Simulation summary

rev-vdW-DF2 run on α-cristobalite SiO2(101) surface with 4.9 single silanol groups per nm², band of the antisymmetric Ti-Cl stretch of Cl bonded to Ti (mixed with the bend of OH bonded to Hf and Ti; Hf-O stretch of OH bonded to Hf and Ti; the higher in wavenumber of 2 such; one mode per cell) at the reacting site after the step Hf-O-H* + TiCl4 → Hf-O-TiCl3* + HCl (earlier: HfCl4 binds at O-H and loses Cl as HCl, then H2O replaces the grafted group's Cl with OH, releasing HCl (three times)), 1.6 nm² cell (remark: such values missed their lab check in r2SCAN+rVV10; the product may have lower forms) finished: wave number (harmonic) = 480 cm-1
PBEsol run on Si(001)-2×1 with all other surface sites capped by H, band of the Si-Si stretch of SiH3 bonded to Si (mixed with the motion of the slab's own bonds; one mode per cell) at the reacting site after the step SiH3Cl(g) → SiH3* + Cl* (at the two atoms of one dimer (bare Si and bare Si)), 2.4 nm² cell (remark: the product may have lower forms) finished: wave number (harmonic) = 462 cm-1